Computed values

compound & symmetry & system & method & ⟨ε$_⊥$⟩ [%] \\
\hline
ordered ZnSn$_{0.5}$Ge$_{0.5}$O$_3$ & R3 & -1% uniaxial strain along [0001] & DFT (LDA) & 0.210 \\
Ca$_3$Hf$_3$Al$_2$C$_2$ & P$\bar{4}$m2 & +1% uniaxial strain along [110] & DFT-PBE & -0.189 \\
GaAlP2 & P3m1 & +0.75% uniaxial strain along [11-20] & DFT-PBE & -0.170 \\
wurtzite AlN & P6$_3$mc & +1.5% uniaxial strain along [11-20] & DFT-PBEsol & -0.394 \\
InAl$_2$BP$_4$ & P3m1 & +0.75% uniaxial strain along [0001] & DFT-r2SCAN & -0.170 \\
Ga$_2$AlAs$_2$Sb & P3m1 & +1% uniaxial strain along [11-20] & DFT-r2SCAN & -0.224 \\
Sn4P3 & R-3m & +1.5% uniaxial strain along [11-20] & DFT-PBE & -0.422 \\
WMo$_2$CrN$_4$ & P3m1 & -3% uniaxial strain along [0001] & DFT-PBEsol & 0.837 \\
Li2TaNbO6 & R-3 & -0.75% uniaxial strain along [1-100] & DFT-PBE & 0.161 \\
CuO & P4$_2$/mmc & -0.75% uniaxial strain along [001] & DFT-PBE & 0.327 \\
SnGeSi & P3m1 & -2% uniaxial strain along [11-20] & DFT-r2SCAN & 0.426 \\
GeSi$_2$N$_4$ & R3m & -1.5% uniaxial strain along [0001] & DFT-PBE & 0.180 \\
WZ InP & - & -1.6% uniaxial strain along [1-100] & DFT-PBEsol & 0.446 \\
FePt$_3$ & P4/mmm & -0.8% uniaxial strain along [001] & DFT-PBEsol & 0.304 \\
InAl3C3 & P-6m2 & -0.75% uniaxial strain along [1-100] & DFT-PBEsol & 0.253 \\
A-type Pr$_2$O$_3$ & P$\bar{3}$m1 & -1.5% uniaxial strain along [1-100] & DFT-PBE & 0.676 \\